Calculated properties

We ran DFT (PBEsol) on ZnPt5 [No. 12] and found that its lowest optical phonon at the zone centre (negative if imaginary) is 63.41 cm⁻¹.